With r2SCAN, we obtain for a Ga atom (bonded to 4 O; 3.58 Å from the defect) at an O vacancy (charge +2; the missing O was bonded to 3 Ga; nearest metals Ga at 2.1 Å, Ga at 2.2 Å, Ga at 3.0 Å, Ga at 3.1 Å and Ga at 3.3 Å) in Ga$_{2}$O$_{3}$ with an amorphous structure (remark: such values missed their lab check; a learned potential made the glass) a ⁷¹Ga quadrupole coupling constant (C_Q) of 19.8 MHz and an asymmetry parameter of the nuclear quadrupole interaction of 0.56.
Calculations on the reaction TiF4* → TiF3* + F* on Al-terminated γ-TiAl(110) precovered with 6.6 C2H5 per nm² (1.37 nm² of surface per periodic cell) with RPBE//rev-vdW-DF2 (remark: the surface itself rearranges; the layer rearranges into a higher form than its reference, and a lower one may exist; may include a further rebuilding of the surface; the reactant is unbound in this method, so this means little) yield a forward activation barrier from the adsorbed reactant of 0.05 eV.
With HSE06 on r2SCAN geometries, we obtain for an O atom (bonded to 1 In, 2 Ga and 1 Zn; 3.15 Å from the defect) at interstitial H (charge -1; as H on metal; nearest metals In at 1.8 Å, In at 2.1 Å, In at 2.8 Å, Ga at 3.1 Å and In at 3.2 Å) in In-Ga-Zn oxide (amorphous, 2:1:1 metal atomic ratio) (remark: such values missed their lab check; a learned potential made the glass; usually not the lowest form at this charge) a ¹⁷O quadrupole coupling constant (C_Q) of 3.01 MHz.
With HISS, we obtain for a tungsten vacancy close to the a-HfO$_{2}$/ML-WS$_{2}$ interface (3.1 Å into the monolayer WS2 from interface 2, at a site bonded to 6 S, Fermi level at the VBM of monolayer WS2, against bcc W) (remark: one site in one model; a hybrid's energy for a metal is a doubtful reference; not checked against measurements) a formation energy (q = 0) of 7.76 eV.
With r2SCAN+rVV10, we obtain for the etch step (*N)2SiF2 + HF(g) + H2O(g) → (*N)SiF3 + *NH + H2O(g) (HF breaking the Si-N back bond, with H2O as the proton's relay; once the site has reacted with 1 HF; the site also has a dative bond to *NH2) on (0001)-oriented β-Si$_{3}$N$_{4}$ capped with F and NH at respective areal densities of 6.0 and 6.0 per nm² (computational cell spanning 1.50 nm² in the surface plane) (remark: one edge is a state of the slab's back) a highest occupied level of the slab relative to the vacuum level before reaction of -6.47 eV and an energy of the lowest unoccupied state of the initial slab, referenced to vacuum of -1.86 eV.
Calculations on W(CO)$_{6}$ adsorbed on α-cristobalite SiO$_{2}$(101) with 4.9 Si-CH$_{3}$ per nm² (non-dissociative adsorption, θ = 0.61 nm⁻²) with ωB97M-V//r2SCAN+rVV10 (remark: not checked against measurements) yield an energy of adsorption, negative when adsorption is favorable of -0.44 eV.
With HSE06 ΔSCF on r2SCAN geometries, we obtain for Li on Ga's site next to Si on Ga's site in wurtzite GaN (P63mc) (charge -1, atom: Si with 4 N at 1.72 to 1.80 Å, part of the defect) (remark: such values missed their lab check; the frozen core may make Si's shifts 10 to 20% too large) a Si 2p core-level binding energy shift relative to substitutional Si on the Ga site in charge state +1 of -1.03 eV.
With r2SCAN on HSE06 geometries, we obtain for Ti on Si's site next to interstitial F in 4H-SiC (P63mc) (4H polytype, charge 0, spin 1/2, on the quasi-cubic site of Si, about Cs symmetry, nucleus: C with 4 Si at 1.86 to 1.89 Å, 3.89 Å from the atom with the most spin, mean of 2 alike) (remark: this charge is never the stable one; in a test radical the isotropic part was over 25% off the all-electron value) a carbon-13 contact hyperfine coupling of 15.4 MHz and a ¹³C anisotropic hyperfine parameter b (A∥ = a + 2b) of 1.02 MHz.